With HSE06 on r²SCAN geometries, we obtain for a Ga atom (bonded to 4 O; 2.92 Å from the defect) at interstitial H (charge -1; as H on metal; nearest metals Ga at 1.6 Å, In at 2.7 Å, Ga at 2.7 Å, Ga at 2.9 Å and Zn at 2.9 Å) in low-density a-InGaZnO4 (ρ = 5.24 g/cm³) (remark: such values missed their lab check; a learned potential made the glass; usually not the lowest form at this charge) a quadrupole coupling C_Q of ⁷¹Ga of 21.0 MHz.